Simulation summary

Formula	Space group	System	Method	Remark	E − E(Cmmm ordering) [meV/atom]
ordered Hf0.25Zr0.5Ti0.25N	#74	Imma order with 62% unlike pairs	DFT-r2SCAN	doubtful: it includes the strain energy of another functional's geometry	-8.855